Relaxed structures from a DFT study of HCOOH adsorbed on Mo(110) precovered with 1.1 PhMe per nm²

They can include metastable forms and reference structures, such as a clean host or a free molecule. Learned potentials proposed many of the starting structures, and made any amorphous part.

A slab (C15H18Mo100O2), relaxed in rev-vdW-DF2 with the first 50 atoms held:
135
Lattice="13.6343 0 0 -4.5448 12.8545 0 0 0 25" pbc="T T F"
Mo 0 0 6
Mo 2.727 0 6
Mo 5.454 0 6
Mo 8.181 0 6
Mo 10.907 0 6
Mo -0.909 2.571 6
Mo 1.818 2.571 6
Mo 4.545 2.571 6
Mo 7.272 2.571 6
Mo 9.998 2.571 6
Mo -1.818 5.142 6
Mo 0.909 5.142 6
Mo 3.636 5.142 6
Mo 6.363 5.142 6
Mo 9.089 5.142 6
Mo -2.727 7.713 6
Mo 0 7.713 6
Mo 2.727 7.713 6
Mo 5.454 7.713 6
Mo 8.181 7.713 6
Mo -3.636 10.284 6
Mo -0.909 10.284 6
Mo 1.818 10.284 6
Mo 4.545 10.284 6
Mo 7.272 10.284 6
Mo 0.909 1.286 8.226
Mo 3.636 1.286 8.226
Mo 6.363 1.286 8.226
Mo 9.089 1.286 8.226
Mo 11.816 1.286 8.226
Mo 0 3.856 8.226
Mo 2.727 3.856 8.226
Mo 5.454 3.856 8.226
Mo 8.181 3.856 8.226
Mo 10.907 3.856 8.226
Mo -0.909 6.427 8.226
Mo 1.818 6.427 8.226
Mo 4.545 6.427 8.226
Mo 7.272 6.427 8.226
Mo 9.999 6.427 8.226
Mo -1.818 8.998 8.226
Mo 0.909 8.998 8.226
Mo 3.636 8.998 8.226
Mo 6.363 8.998 8.226
Mo 9.089 8.998 8.226
Mo -2.727 11.569 8.226
Mo 0 11.569 8.226
Mo 2.727 11.569 8.226
Mo 5.454 11.569 8.226
Mo 8.181 11.569 8.226
Mo -0.904 2.564 10.447
Mo 1.811 2.578 10.444
Mo 7.279 2.571 10.432
Mo 9.092 5.148 10.435
Mo 2.726 7.718 10.446
Mo 8.19 7.688 10.423
Mo 1.795 10.282 10.445
Mo 4.526 10.299 10.45
Mo 0.915 12.849 10.432
Mo 2.75 0.016 10.456
Mo 8.181 0.022 10.453
Mo 4.555 2.574 10.477
Mo 9.997 2.569 10.476
Mo 0.901 5.147 10.456
Mo 3.626 5.149 10.453
Mo 6.366 5.115 10.457
Mo 11.808 5.148 10.47
Mo -2.726 7.726 10.455
Mo -0.009 7.716 10.477
Mo 5.469 7.701 10.455
Mo -0.928 10.277 10.462
Mo 7.276 10.279 10.452
Mo 9.991 10.29 10.466
Mo -4.532 12.843 10.48
Mo 6.385 12.848 10.456
Mo 9.131 1.237 12.584
Mo 0.9 1.321 12.585
Mo 6.374 1.278 12.647
Mo 11.839 1.266 12.617
Mo 3.603 1.355 12.595
Mo 10.961 3.803 12.608
Mo -0.005 3.872 12.608
Mo 2.719 3.871 12.605
Mo 5.429 3.904 12.59
Mo -0.905 6.436 12.594
Mo 1.811 6.423 12.615
Mo 4.502 6.435 12.586
Mo -1.836 9.044 12.636
Mo 0.916 8.991 12.583
Mo 3.632 8.979 12.586
Mo 6.308 8.983 12.554
Mo 9.056 8.977 12.572
Mo 5.502 11.533 12.583
Mo -2.64 11.62 12.65
Mo 8.186 3.871 12.65
Mo 7.248 6.445 12.725
Mo 9.978 6.425 12.68
Mo 2.771 11.539 12.725
Mo 8.137 11.532 12.685
Mo 0.056 11.592 12.692
O 8.964 10.195 14.33
C -3.282 10.236 14.429
C 4.879 0.536 14.612
C 9.719 4.601 14.612
C 7.342 0.322 14.742
C 6.176 1.168 14.826
C 8.415 3.982 14.829
C 7.255 4.837 14.761
H 3.996 1.16 14.881
H 10.594 3.965 14.881
C 9.881 6.027 14.872
C 7.356 6.294 14.911
C 8.707 6.845 14.875
C 1.37 11.152 14.855
O -2.885 11.581 14.872
C 2.715 11.717 14.9
C 0.187 11.962 14.866
H 8.302 0.759 15.062
H 6.294 4.409 15.09
H -3.712 12.064 15.105
H 8.8 7.874 15.234
H -2.897 9.526 15.186
H 1.277 10.119 15.212
H 6.234 2.14 15.32
H 8.352 3.013 15.327
H 10.799 6.392 15.337
H -0.716 11.593 15.35
H 5.304 6.657 15.526
H 4.772 11.382 15.511
H 6.352 8.092 15.597
H 3.739 9.939 15.606
C 6.325 7.002 15.763
C 3.755 11.031 15.758
H 6.511 6.813 16.838
H 3.572 11.235 16.831

A slab (C15H18Mo100O2), relaxed in rev-vdW-DF2 with the first 50 atoms held:
135
Lattice="13.6343 0 0 -4.5448 12.8545 0 0 0 25" pbc="T T F"
Mo 0 0 6
Mo 2.727 0 6
Mo 5.454 0 6
Mo 8.181 0 6
Mo 10.907 0 6
Mo -0.909 2.571 6
Mo 1.818 2.571 6
Mo 4.545 2.571 6
Mo 7.272 2.571 6
Mo 9.998 2.571 6
Mo -1.818 5.142 6
Mo 0.909 5.142 6
Mo 3.636 5.142 6
Mo 6.363 5.142 6
Mo 9.089 5.142 6
Mo -2.727 7.713 6
Mo 0 7.713 6
Mo 2.727 7.713 6
Mo 5.454 7.713 6
Mo 8.181 7.713 6
Mo -3.636 10.284 6
Mo -0.909 10.284 6
Mo 1.818 10.284 6
Mo 4.545 10.284 6
Mo 7.272 10.284 6
Mo 0.909 1.286 8.226
Mo 3.636 1.286 8.226
Mo 6.363 1.286 8.226
Mo 9.089 1.286 8.226
Mo 11.816 1.286 8.226
Mo 0 3.856 8.226
Mo 2.727 3.856 8.226
Mo 5.454 3.856 8.226
Mo 8.181 3.856 8.226
Mo 10.907 3.856 8.226
Mo -0.909 6.427 8.226
Mo 1.818 6.427 8.226
Mo 4.545 6.427 8.226
Mo 7.272 6.427 8.226
Mo 9.999 6.427 8.226
Mo -1.818 8.998 8.226
Mo 0.909 8.998 8.226
Mo 3.636 8.998 8.226
Mo 6.363 8.998 8.226
Mo 9.089 8.998 8.226
Mo -2.727 11.569 8.226
Mo 0 11.569 8.226
Mo 2.727 11.569 8.226
Mo 5.454 11.569 8.226
Mo 8.181 11.569 8.226
Mo 1.816 2.593 10.449
Mo 12.724 2.565 10.434
Mo 0.913 5.138 10.434
Mo 9.109 5.179 10.389
Mo 2.73 7.712 10.438
Mo -3.635 10.287 10.449
Mo 4.55 10.295 10.448
Mo 0.896 12.824 10.42
Mo 2.703 0.013 10.459
Mo 8.168 0.004 10.485
Mo 10.884 0 10.454
Mo 13.607 0.002 10.45
Mo 4.565 2.562 10.465
Mo 7.277 2.562 10.481
Mo 9.996 2.573 10.479
Mo -1.803 5.144 10.469
Mo 3.644 5.138 10.479
Mo 6.377 5.127 10.463
Mo -2.727 7.729 10.45
Mo 0.009 7.688 10.46
Mo 5.446 7.712 10.47
Mo 8.174 7.715 10.451
Mo -0.89 10.266 10.461
Mo 1.839 10.275 10.451
Mo 7.273 10.281 10.47
Mo 3.624 1.241 12.566
Mo 6.328 1.241 12.623
Mo 2.772 3.794 12.584
Mo 8.24 3.906 12.618
Mo 10.861 3.912 12.596
Mo 4.608 6.367 12.615
Mo 7.279 6.43 12.599
Mo 9.993 6.449 12.576
Mo -0.935 6.467 12.582
Mo -1.85 9.018 12.592
Mo 6.372 8.998 12.588
Mo 9.088 8.994 12.61
Mo -2.725 11.539 12.585
Mo -0.017 11.569 12.57
Mo 2.687 11.561 12.585
Mo 5.443 11.569 12.581
Mo 8.199 11.561 12.585
Mo 9.113 1.24 12.7
Mo 0.92 1.27 12.742
Mo 11.817 1.302 12.684
Mo 0.004 3.836 12.651
Mo 5.429 3.819 12.697
Mo 1.822 6.439 12.657
Mo 0.885 9.015 12.742
Mo 3.632 8.98 12.681
O 6.34 2.619 14.28
C 7.668 3.029 14.552
C 12.054 3.067 14.608
C 3.375 7.193 14.611
C 13.075 0.82 14.829
O 8.487 1.815 14.796
C 0.882 2.842 14.787
C -0.279 3.694 14.831
C 2.073 6.573 14.84
C 0.916 7.429 14.798
C 2.366 9.444 14.828
C 0.79 1.382 14.916
C 11.893 1.638 14.861
H 11.176 3.696 14.88
H 4.252 6.56 14.877
C 3.543 8.62 14.861
C 1.014 8.887 14.919
H 1.836 3.271 15.128
H -0.041 7.002 15.134
H 2.47 10.482 15.175
H 8.43 12.636 15.175
H 7.939 1.148 15.266
H 10.986 1.27 15.343
H -0.225 4.663 15.331
H 2.012 5.598 15.328
H 4.453 8.989 15.336
H 7.681 3.618 15.485
H 2.83 1.031 15.569
H -1.023 9.246 15.577
H 0.011 10.69 15.59
H -2.748 12.439 15.595
C 1.808 0.671 15.78
C 0 9.604 15.782
H 1.597 0.842 16.853
H 0.215 9.439 16.856

A slab (C15H18Mo100O2), relaxed in rev-vdW-DF2 with the first 50 atoms held:
135
Lattice="13.6343 0 0 -4.5448 12.8545 0 0 0 25" pbc="T T F"
Mo 0 0 6
Mo 2.727 0 6
Mo 5.454 0 6
Mo 8.181 0 6
Mo 10.907 0 6
Mo -0.909 2.571 6
Mo 1.818 2.571 6
Mo 4.545 2.571 6
Mo 7.272 2.571 6
Mo 9.998 2.571 6
Mo -1.818 5.142 6
Mo 0.909 5.142 6
Mo 3.636 5.142 6
Mo 6.363 5.142 6
Mo 9.089 5.142 6
Mo -2.727 7.713 6
Mo 0 7.713 6
Mo 2.727 7.713 6
Mo 5.454 7.713 6
Mo 8.181 7.713 6
Mo -3.636 10.284 6
Mo -0.909 10.284 6
Mo 1.818 10.284 6
Mo 4.545 10.284 6
Mo 7.272 10.284 6
Mo 0.909 1.286 8.226
Mo 3.636 1.286 8.226
Mo 6.363 1.286 8.226
Mo 9.089 1.286 8.226
Mo 11.816 1.286 8.226
Mo 0 3.856 8.226
Mo 2.727 3.856 8.226
Mo 5.454 3.856 8.226
Mo 8.181 3.856 8.226
Mo 10.907 3.856 8.226
Mo -0.909 6.427 8.226
Mo 1.818 6.427 8.226
Mo 4.545 6.427 8.226
Mo 7.272 6.427 8.226
Mo 9.999 6.427 8.226
Mo -1.818 8.998 8.226
Mo 0.909 8.998 8.226
Mo 3.636 8.998 8.226
Mo 6.363 8.998 8.226
Mo 9.089 8.998 8.226
Mo -2.727 11.569 8.226
Mo 0 11.569 8.226
Mo 2.727 11.569 8.226
Mo 5.454 11.569 8.226
Mo 8.181 11.569 8.226
Mo 1.816 2.594 10.449
Mo 12.724 2.565 10.434
Mo 0.913 5.139 10.434
Mo 9.109 5.179 10.388
Mo 2.731 7.712 10.438
Mo -3.635 10.288 10.448
Mo 4.55 10.296 10.448
Mo 0.896 12.824 10.42
Mo 2.703 0.013 10.459
Mo 8.168 0.004 10.485
Mo 10.884 0 10.454
Mo 13.607 0.002 10.45
Mo 4.565 2.562 10.465
Mo 7.277 2.562 10.481
Mo 9.996 2.573 10.479
Mo -1.803 5.144 10.469
Mo 3.644 5.139 10.479
Mo 6.377 5.128 10.463
Mo -2.727 7.729 10.45
Mo 0.009 7.689 10.46
Mo 5.447 7.712 10.47
Mo 8.174 7.715 10.451
Mo -0.89 10.267 10.461
Mo 1.839 10.276 10.451
Mo 7.273 10.281 10.469
Mo 3.624 1.241 12.566
Mo 6.328 1.241 12.623
Mo 2.772 3.794 12.584
Mo 8.24 3.907 12.618
Mo 10.861 3.913 12.595
Mo 4.608 6.367 12.615
Mo 7.28 6.43 12.599
Mo 9.993 6.45 12.576
Mo -0.935 6.468 12.582
Mo -1.85 9.019 12.592
Mo 6.373 8.998 12.588
Mo 9.088 8.995 12.61
Mo -2.725 11.539 12.585
Mo -0.017 11.57 12.57
Mo 2.687 11.562 12.585
Mo 5.444 11.57 12.581
Mo 8.2 11.562 12.584
Mo 9.114 1.24 12.7
Mo 0.92 1.27 12.742
Mo 11.818 1.303 12.684
Mo 0.003 3.838 12.651
Mo 5.429 3.819 12.697
Mo 1.823 6.44 12.658
Mo 0.886 9.017 12.742
Mo 3.633 8.981 12.68
O 6.341 2.619 14.279
C 7.669 3.029 14.552
C 12.058 3.073 14.607
C 3.375 7.194 14.611
C 13.078 0.826 14.832
O 8.489 1.817 14.796
C 0.885 2.848 14.783
C -0.276 3.7 14.831
C 2.072 6.576 14.841
C 0.917 7.434 14.798
C 2.371 9.447 14.826
C 0.794 1.387 14.916
C 11.896 1.644 14.861
H 11.179 3.702 14.879
H 4.251 6.559 14.877
C 3.545 8.621 14.859
C 1.017 8.893 14.918
H 1.84 3.277 15.123
H -0.041 7.011 15.135
H 2.476 10.485 15.172
H 8.433 12.643 15.179
H 7.942 1.15 15.268
H 10.989 1.277 15.343
H -0.221 4.669 15.331
H 2.01 5.602 15.331
H 4.457 8.988 15.335
H 7.681 3.619 15.485
H 2.834 1.039 15.565
H -1.019 9.254 15.575
H 0.018 10.697 15.591
H -2.744 12.447 15.6
C 1.813 0.68 15.78
C 0.004 9.611 15.781
H 1.605 0.855 16.853
H 0.218 9.444 16.855

A slab (C15H18Mo100O2), relaxed in rev-vdW-DF2 with the first 50 atoms held:
135
Lattice="13.6343 0 0 -4.5448 12.8545 0 0 0 25" pbc="T T F"
Mo 0 0 6
Mo 2.727 0 6
Mo 5.454 0 6
Mo 8.181 0 6
Mo 10.907 0 6
Mo -0.909 2.571 6
Mo 1.818 2.571 6
Mo 4.545 2.571 6
Mo 7.272 2.571 6
Mo 9.998 2.571 6
Mo -1.818 5.142 6
Mo 0.909 5.142 6
Mo 3.636 5.142 6
Mo 6.363 5.142 6
Mo 9.089 5.142 6
Mo -2.727 7.713 6
Mo 0 7.713 6
Mo 2.727 7.713 6
Mo 5.454 7.713 6
Mo 8.181 7.713 6
Mo -3.636 10.284 6
Mo -0.909 10.284 6
Mo 1.818 10.284 6
Mo 4.545 10.284 6
Mo 7.272 10.284 6
Mo 0.909 1.286 8.226
Mo 3.636 1.286 8.226
Mo 6.363 1.286 8.226
Mo 9.089 1.286 8.226
Mo 11.816 1.286 8.226
Mo 0 3.856 8.226
Mo 2.727 3.856 8.226
Mo 5.454 3.856 8.226
Mo 8.181 3.856 8.226
Mo 10.907 3.856 8.226
Mo -0.909 6.427 8.226
Mo 1.818 6.427 8.226
Mo 4.545 6.427 8.226
Mo 7.272 6.427 8.226
Mo 9.999 6.427 8.226
Mo -1.818 8.998 8.226
Mo 0.909 8.998 8.226
Mo 3.636 8.998 8.226
Mo 6.363 8.998 8.226
Mo 9.089 8.998 8.226
Mo -2.727 11.569 8.226
Mo 0 11.569 8.226
Mo 2.727 11.569 8.226
Mo 5.454 11.569 8.226
Mo 8.181 11.569 8.226
Mo 2.75 0.037 10.394
Mo 4.553 2.587 10.444
Mo 10.005 2.566 10.443
Mo 2.723 7.709 10.437
Mo 8.168 7.681 10.418
Mo 4.562 10.289 10.445
Mo 5.457 0.004 10.453
Mo 1.826 2.57 10.455
Mo 7.288 2.558 10.458
Mo 12.721 2.577 10.465
Mo -1.817 5.146 10.454
Mo 0.905 5.13 10.451
Mo 3.619 5.146 10.45
Mo 6.352 5.142 10.461
Mo 9.104 5.127 10.453
Mo -0.012 7.715 10.471
Mo 5.444 7.723 10.454
Mo 10.898 7.721 10.48
Mo -0.926 10.294 10.457
Mo 1.826 10.282 10.465
Mo 7.296 10.267 10.468
Mo 9.999 10.277 10.483
Mo -4.54 12.851 10.471
Mo 3.639 12.852 10.451
Mo 6.367 12.852 10.47
Mo 5.479 11.508 12.55
Mo 0.932 1.283 12.584
Mo 3.636 1.29 12.583
Mo 6.322 1.282 12.561
Mo 2.753 3.842 12.587
Mo 5.462 3.833 12.576
Mo 8.178 3.847 12.649
Mo 0.035 3.87 12.555
Mo -0.931 6.437 12.586
Mo 7.293 6.41 12.56
Mo 9.973 6.458 12.565
Mo 6.349 8.943 12.574
Mo 0.835 9.048 12.614
Mo 9.061 8.957 12.625
Mo -2.66 11.614 12.615
Mo -0.007 11.584 12.588
Mo 2.722 11.569 12.569
Mo 9.092 1.266 12.722
Mo 11.851 1.254 12.651
Mo 10.926 3.859 12.715
Mo 1.833 6.435 12.674
Mo -1.77 8.966 12.737
Mo 3.617 8.984 12.67
Mo 8.158 11.524 12.677
Mo 4.559 6.4 12.753
O 9.044 10.335 14.281
C -3.26 10.738 14.544
C 2.054 8.222 14.61
C 10.602 1.246 14.757
C 11.436 2.444 14.779
C 8.571 2.654 14.769
C 9.403 3.853 14.782
C 3.073 5.972 14.835
C 4.513 7.999 14.806
O -2.452 9.524 14.803
C 9.163 1.338 14.934
C 10.831 3.741 14.933
C 4.421 6.538 14.927
C 1.891 6.791 14.852
C 3.349 8.845 14.852
H 1.171 8.85 14.871
H 11.057 0.318 15.119
H 12.466 2.339 15.132
H 7.545 2.754 15.138
H 8.947 4.783 15.136
H 5.463 8.438 15.144
H 2.971 4.937 15.185
H 0.982 6.419 15.329
H -3.006 8.855 15.265
H 3.405 9.825 15.328
H 11.386 4.541 15.423
H -3.236 11.343 15.467
H 7.38 0.299 15.593
H 5.426 4.742 15.61
H 6.457 6.193 15.588
H 4.313 12.159 15.593
C 8.464 0.315 15.793
C 5.436 5.829 15.796
H 8.616 0.536 16.866
H 5.22 5.998 16.869
